ordered In0.125Ga0.875P0.625As0.375 (No. 6), neutral vacancy on the Ga sublattice (site 6 of 7), 32-site supercell | DFT-r2SCAN | mean radial displacement of the defect's first coordination shell (positive outward): -0.007 Å | maximum change in position of a host atom: 0.086 Å
PdIn2 (Fm-3m), (111) surface, 7.3 Å film | DFT-HSE06 (remark: doubtful) | workfunction: 4.10 eV